DFT results

| formula | symmetry | system | functional | remark | highest phonon wavenumber at q = 0 (without LO–TO splitting) [cm-1] |
|---|---|---|---|---|---|
| orthorhombic ordered Zr0.5Ti0.5GeO4 | #71 | at 10 GPa | PBEsol | without LO-TO splitting | 858 |
| tetragonal CaZnGa2Al | #119 | +3% biaxial strain in the (001) plane | HISS | without LO-TO splitting | 267 |